{"compound": "Ag₃Li₃Ga₂", "space_group": "P6̄m2", "method": "DFT-PBEsol", "lattice constant a [Å]": 5.664, "lattice constant c [Å]": 4.478}
{"compound": "MgCdZn₂O₄", "space_group": "Pm", "system": "cadmium-site gallium (site 1 of 2), 1 out of 4", "method": "DFT (LDA)", "lattice constant a [Å]": 5.257, "lattice constant b [Å]": 3.276, "lattice constant c [Å]": 11.37, "mean distance from the doped site to its 4 nearest neighbours [Å]": 1.870, "change in volume per atom [%]": -1.592}
{"compound": "ScCu₂InO₄", "space_group": "P2/m", "method": "DFT-PBE", "lattice constant a [Å]": 5.747, "lattice constant b [Å]": 3.303, "lattice constant c [Å]": 6.085}
{"compound": "WMo2", "space_group": "I4/mmm", "method": "DFT-r2SCAN", "lattice constant a [Å]": 3.160, "lattice constant c [Å]": 9.481, "density [g/cm³]": 13.18, "mean distance to the nearest neighbour [Å]": 2.737, "shortest distance between two atoms [Å]": 2.736}
{"compound": "HfZrTi₂O₈", "space_group": "Pmm2", "method": "DFT-PBE", "lattice constant a [Å]": 3.907, "lattice constant b [Å]": 3.925, "lattice constant c [Å]": 10.22}
{"compound": "chalcopyrite silver indium disulfide", "space_group": "I4̄2d", "system": "silver-site zinc, 12.5% Zn doping", "method": "DFT-r2SCAN", "lattice constant a [Å]": 5.848, "lattice constant c [Å]": 11.47, "mean distance from the doped site to its 4 nearest neighbours [Å]": 2.388, "change in volume per atom [%]": -0.259}
{"compound": "cubic zirconium(III) nitride", "system": "zirconium-site titanium, 1 out of 16", "method": "DFT-PBEsol", "lattice constant a [Å]": 4.537, "mean distance from the doped site to its 6 nearest neighbours [Å]": 2.223, "change in volume per atom [%]": -1.151}
{"compound": "aluminium antimonide", "space_group": "I4̄m2", "system": "aluminum-site tin, -1.5% equibiaxial strain parallel to (001), Sn doping level 6.25%", "method": "DFT (LDA)", "lattice constant a [Å]": 4.269, "mean distance from the doped site to its 4 nearest neighbours [Å]": 2.825, "change in volume per atom [%]": 1.101}
{"compound": "NbSiC₂", "space_group": "R3m", "method": "DFT-PBE", "lattice constant a [Å]": 3.206, "lattice constant c [Å]": 16.70}
{"compound": "W₅Mo₂", "space_group": "C2/m", "method": "DFT-PBE", "lattice constant a [Å]": 9.527, "lattice constant b [Å]": 4.487, "lattice constant c [Å]": 5.272, "density [g/cm³]": 16.46, "mean distance to the nearest neighbour [Å]": 2.747, "β of the conventional cell [°]": 95.77}
{"compound": "B2 nickel monoaluminide", "system": "aluminum-site zinc, 1 out of 16", "method": "DFT (LDA)", "lattice constant a [Å]": 2.836, "mean distance from the doped site to its 8 nearest neighbours [Å]": 2.476, "change in volume per atom [%]": -0.159}
{"compound": "Ge3Si3N8", "space_group": "C2", "method": "DFT-PBEsol", "lattice constant a [Å]": 9.367, "lattice constant b [Å]": 6.639, "lattice constant c [Å]": 6.577}